DFT results

Y3MnFe8 in R3m
functional: r2SCAN meta-GGA
manganese site moment: 3.91 μB

HfMnCo2 in Fm-3m
functional: r2SCAN meta-GGA
hafnium site moment: -0.32 μB
manganese site moment: 3.49 μB
cobalt site moment: 1.28 μB

Rb2Li2PuO6 in R-3m
functional: r2SCAN meta-GGA
plutonium site moment: 0.06 μB

TlCdUCl$_6$ in P$\bar{3}$1c
functional: r2SCAN+U
uranium site moment: 2.72 μB